DFT results

crystal, space group, method, mass per unit volume [g/cm3], decomposition energy ΔE_d (compound minus competing phases) [meV per atom]
KCrF6, R-3, r²SCAN+U, 3.09, -53